4H-SiC (P63mc), O on C's site next to a vacancy of C, on the hexagonal site of C and the quasi-cubic site of C, net spin 0 μB at charge 0 and 1 μB at charge -1, in a metastable form at charge 0 by HSE06 (remark: such values missed their lab check) → Franck–Condon energy E$_{FC}$ in final charge state 0, from the ground-state geometry of initial charge state -1 0.37 eV, Huang-Rhys parameter for charge state 0, from the relaxed geometry of charge state -1 6.8, ħΩ (charge 0, 0/-1 configuration coordinate) 48 meV, Franck–Condon energy E$_{FC}$ in final charge state -1, from the ground-state geometry of initial charge state 0 0.32 eV, Huang-Rhys parameter for charge state -1, from the relaxed geometry of charge state 0 6.0, ħΩ (charge -1, 0/-1 configuration coordinate) 43 meV
bixbyite In2O3 (Ia-3), Hf on In's site next to a vacancy of O, on the In site with 6 O neighbours at a mean 2.19 Å, net spin 0 μB at charge +3 and 1 μB at charge +2 by HISS (remark: the pair isn't bound at some charges; from an extrapolated curve; such values missed their lab check) → Franck–Condon energy E$_{FC}$ in final charge state +2, from the ground-state geometry of initial charge state +3 0.86 eV, Huang-Rhys parameter for charge state +2, from the relaxed geometry of charge state +3 34